Simulation summary

hybrid DFT (HSE06) gives fluorine-site oxygen (O_F) in rutile magnesium fluoride (P42/mnm) a nearest-neighbour O–Mg distance, charge state +1 of 2.10 Å, an oxygen displacement from the lattice site in the +1 charge state of 0.44 Å, a nearest-neighbour O–Mg distance, charge state -1 of 1.86 Å and an oxygen displacement from the lattice site in the -1 charge state of 0.01 Å.